- ErIrGe2 (space group Immm): DFT (r2SCAN) worst-axis resistivity scaling figure of merit ρ<sub>0</sub> × λ 47.4 ×10⁻¹⁶ Ω m²
- RhV3S8 (space group C2): r2SCAN+rVV10 Rh-site V<sub>zz</sub> -2.59 ×10²¹ V/m², EFG asymmetry parameter η at the Rh site 0.86
- CePdIn<sub>5</sub> (space group No. 123): DFT (r2SCAN) average QTAIM atomic volume of Ce 22.1 Å3, average QTAIM atomic volume of Pd 21.8 Å3, average QTAIM atomic volume of In 25.0 Å3
- Ta<sub>2</sub>MoZn (space group No. 123): DFT (r2SCAN) modulus of rigidity (G) 96.8 GPa, Young's modulus of elasticity 250 GPa, Poisson's coefficient ν 0.29, D<sub>calc</sub> 13.3 g cm⁻³, modulus of hydrostatic compression 200 GPa, universal anisotropy index (5G_V/G<sub>R</sub> + K<sub>V</sub>/K<sub>R</sub> − 6) 0.07
- LaTi<sub>2</sub>Zn<sub>9</sub> (space group No. 166): DFT (r2SCAN) atomic volume 16.2 A^3/atom
- Fe<sub>3</sub>Te<sub>2</sub>Se (space group No. 35): r2SCAN+rVV10 magnitude of the spin contribution to the iron magnetic moment in the presence of SOC 3.04 μB
- Y3AuZn (space group Cmcm): DFT (r2SCAN) elastic tensor component C<sub>11</sub> 112 GPa, elastic tensor component C<sub>12</sub> 45.3 GPa, elastic tensor component C<sub>13</sub> 44.8 GPa, elastic tensor component C<sub>22</sub> 88.4 GPa, elastic tensor component C<sub>23</sub> 55.6 GPa, elastic tensor component C<sub>33</sub> 102 GPa
- ScInSnI<sub>6</sub> (space group No. 149): r2SCAN+rVV10 ΔE<sub>f</sub> -0.89 eV/atom
- Li<sub>2</sub>EuGeSe<sub>4</sub> (space group No. 121): DFT (r2SCAN) atomic volume 23.7 A^3/atom
- RhPt<sub>2</sub>Ag (space group No. 123): DFT (r2SCAN) saturation magnetization 0.33 T, spin polarization of the density of states at the Fermi level -11 %
- RuSi<sub>2</sub> (space group No. 64): DFT (r2SCAN) number of electrons in occupied 4d states per Ru atom 7.5, occupied Ru 4d band center relative to the valence band maximum -3.45 eV, number of electrons in occupied 3p states per Si atom 2.6, occupied Si 3p band center relative to the valence band maximum -4.96 eV
- Sr<sub>2</sub>PdCu<sub>2</sub> (space group No. 12): DFT (r2SCAN) average QTAIM atomic volume of Sr 21.1 Å3, average QTAIM atomic volume of Pd 29.4 Å3, average QTAIM atomic volume of Cu 26.1 Å3
- RbAgZn<sub>2</sub>Cl<sub>6</sub> (space group No. 15): hybrid DFT (HSE06) calculated bandgap energy 4.55 eV
- Mg<sub>2</sub>Ag<sub>3</sub>Sn (space group No. 10): DFT (r2SCAN) plasma energy 5.11 eV, rms Fermi velocity ⟨v_F²⟩^(1/2) 9.24 ×10⁵ m/s, ρ<sub>0λ</sub> product 18.8 ×10⁻¹⁶ Ω m², minimum unscreened plasma frequency 4.56 eV, Drude plasma energy (maximum over directions) 5.63 eV, ρλ product along the best axis 16.0 ×10⁻¹⁶ Ω m²
- BaLaCuRuO<sub>6</sub> (space group No. 82): r2SCAN + spin-orbit coupling orbital moment μ<sub>L</sub> of Cu for spins parallel to the c axis 0.079 μB, orbital moment μ<sub>L</sub> of Ru for spins parallel to the c axis -0.020 μB, Cu orbital moment for magnetization along the a axis 0.024 μB, Ru orbital moment for magnetization along the a axis -0.016 μB
- NaLaI<sub>4</sub> (space group No. 10): r2SCAN+rVV10 Na-site V<sub>zz</sub> 0.29 ×10²¹ V/m², EFG asymmetry parameter η at the Na site 0.35, Na quadrupolar coupling magnitude 0.722 MHz, highest zero-field quadrupole resonance frequency of the Na nuclei 0.368 MHz, La-site V<sub>zz</sub> -6.98 ×10²¹ V/m², EFG asymmetry parameter η at the La site 0.37
- CoNi4Zn (space group P4/mmm): DFT (r2SCAN) number of electrons in occupied 3d states per Co atom 7.7, band center ε_3d − E<sub>F</sub> of occupied Co states -2.91 eV, number of electrons in occupied 3d states per Ni atom 8.9, band center ε_3d − E<sub>F</sub> of occupied Ni states -2.11 eV, number of electrons in occupied 3d states per Zn atom 10, band center ε_3d − E<sub>F</sub> of occupied Zn states -7.59 eV
- Li<sub>2</sub>NpPuS<sub>4</sub> (space group No. 10): DFT (r2SCAN) shortest Li–S bond length 2.77 angstrom, shortest Np–S bond length 2.79 angstrom, shortest Pu–S bond length 2.79 angstrom
- Nb<sub>2</sub>MnCo<sub>3</sub> (space group No. 166): DFT (r2SCAN) worst-axis resistivity scaling figure of merit ρ<sub>0</sub> × λ 24.1 ×10⁻¹⁶ Ω m²
- ScMgRh2 (space group P4/mmm): DFT (r2SCAN) 450 nm reflectance 41 %, 550 nm reflectance 52 %, 633 nm reflectance 58 %, 650 nm reflectance 60 %
- Ti<sub>3</sub>Se<sub>3</sub>S (space group No. 176): DFT (r2SCAN) unscreened plasma energy of the conduction electrons 1.75 eV, lowest bare plasma energy over all polarisations 1.55 eV, energy of the lowest-lying plasmon 20.15 eV, percentage of solar radiation absorbed by an opaque slab 56 %, luminous transmittance of a 10 nm thick film 44 %, hyperbolic window width 0.00 eV
- Sr<sub>6</sub>NiIr (space group No. 12): r2SCAN+rVV10 elastic tensor component C<sub>46</sub> -0.2 GPa
- CoSbO<sub>2</sub>Br (space group No. 11): r2SCAN+U+rVV10 shifted to the HSE06 gap direct absorption edge (α = 1 μm⁻¹) 3.68 eV, calculated absorption edge offset above E<sub>g</sub> 0.35 eV, direct absorption edge (α = 10 μm⁻¹) 4.40 eV, direct optical absorption coefficient α at λ = 589 nm 0.00 per μm, ideal PCE at 0.5 μm absorber thickness (direct transitions only) 0.7 %
- Ba<sub>2</sub>AgAs (space group No. 166): r2SCAN+rVV10 ΔE<sub>f</sub> -0.80 eV/atom
- InSn<sub>3</sub>Cl<sub>7</sub> (space group No. 12): r2SCAN+rVV10 shifted to the HSE06 gap direct absorption edge (α = 1 μm⁻¹) 3.46 eV, calculated absorption edge offset above E<sub>g</sub> 0.31 eV, direct absorption edge (α = 10 μm⁻¹) 3.53 eV, direct optical absorption coefficient α at λ = 589 nm 0.00 per μm, ideal PCE at 0.5 μm absorber thickness (direct transitions only) 1.3 %
- Zr<sub>5</sub>AuIn<sub>4</sub> (space group No. 123): DFT (r2SCAN) average QTAIM atomic volume of Zr 17.7 Å3, average QTAIM atomic volume of Au 24.3 Å3, average QTAIM atomic volume of In 25.4 Å3
- SrMgAu<sub>2</sub> (space group No. 166): DFT (r2SCAN) Sr-site V<sub>zz</sub> -4.26 ×10²¹ V/m², EFG asymmetry parameter η at the Sr site 0.00, Sr quadrupolar coupling magnitude 31.4 MHz, highest zero-field quadrupole resonance frequency of the Sr nuclei 5.24 MHz, Mg-site V<sub>zz</sub> 2.46 ×10²¹ V/m², EFG asymmetry parameter η at the Mg site 0.00
- Mg<sub>2</sub>Au<sub>3</sub>In (space group No. 123): DFT (r2SCAN) ratio of absorption cross-section to particle volume for a small sphere suspended in water at wavelengths of 400 to 700 nm 8.3 μm²/μm³, ratio of absorption cross-section to particle volume for a small sphere suspended in water at wavelengths of 700 to 1350 nm 1.8 μm²/μm³
- Ti<sub>4</sub>Nb<sub>3</sub> (space group No. 11): DFT (r2SCAN) average QTAIM atomic volume of Ti 14.5 Å3, average QTAIM atomic volume of Nb 21.8 Å3
- Pu<sub>2</sub>NSCl<sub>2</sub> (space group No. 26): r2SCAN+rVV10 net magnetic moment μ 1.50 μ_B/atom
- LaPd8Bi2 (space group Immm): DFT (r2SCAN) CIELAB lightness L* 79, CIELAB a* (+ red, − green) 4, b* value 6, chroma C* 7
- SrMgAuGa<sub>2</sub> (space group No. 44): DFT (r2SCAN) Mg quadrupolar coupling magnitude 1.90 MHz, highest zero-field quadrupole resonance frequency of the Mg nuclei 0.559 MHz